## single Mo adatom on Mo(110) under 1.5% biaxial compressive strain
DFT (PBEsol) results
remark: the same calculation in r2SCAN+rVV10 missed its lab check on metal adatoms
adsorption energy from the free atom (negative if bound): -5.850 eV

## single Ir atom adsorbed on Cu(111)
RPBE results
remark: the same calculation in r2SCAN+rVV10 missed its lab check on metal adatoms
adsorption energy from the free atom (negative if bound): -3.591 eV

## a single Cu adatom on Ru(0001) with Bi in a quarter of its top layer
DFT (PBEsol) results
remark: the same calculation in r2SCAN+rVV10 missed its lab check on metal adatoms; the clean slab's structure differs between functionals; the added element's arrangement is assumed
adsorption energy from the free atom (negative if bound): -3.311 eV

## single Ir atom adsorbed on W(211)
DFT (PBEsol) results
remark: the same calculation in r2SCAN+rVV10 missed its lab check on metal adatoms
adsorption energy from the free atom (negative if bound): -8.662 eV

## single adatom of Mo on Co(0001) with one quarter of its top-layer sites taken by Ru
r2SCAN+rVV10 results
remark: this method missed its lab check on metal adatoms; the added element's arrangement is assumed
adsorption energy from the free atom (negative if bound): -3.748 eV

## isolated Mo adatom on one Ru layer pseudomorphic with Ta(110)
DFT (PBEsol) results
remark: the same calculation in r2SCAN+rVV10 missed its lab check on metal adatoms; the adatom is metastable, as it's lower once it enters or rearranges the surface; the clean slab's structure differs between functionals; the added element's arrangement is assumed
adsorption energy from the free atom (negative if bound): -6.520 eV